Computed values

compound	space group	case	theory	result
4H-SiC	P6₃mc, hexagonal	C-site S paired with Si-site vanadium, 4H polytype, charge +2, spin 1/2, on the quasi-cubic site of C and the quasi-cubic site of Si, about Cs symmetry, nucleus: Si with 4 C at 1.86 to 1.93 Å, 2.67 Å from the atom with the most spin, mean of 2 alike	r2SCAN on HSE06 geometries	net spin within the atom's Voronoi cell 0.014 electrons
monoclinic HfO₂	-	O-site F paired with Hf-site Y, charge -1, spin 1/2, on the O site with 3 Hf at a mean 2.08 Å, about C1 symmetry, nucleus: Hf with 6 O at 2.07 to 2.27 Å and 1 F at 2.16 Å, with the most spin	HSE06	net spin within the atom's Voronoi cell 0.285 electrons; PAW-sphere s spin population of the atom 0.002 electrons; Np↑ − Np↓ in the atom's PAW sphere 0.003 electrons; d contribution to the site's PAW-sphere spin magnetisation 0.249 electrons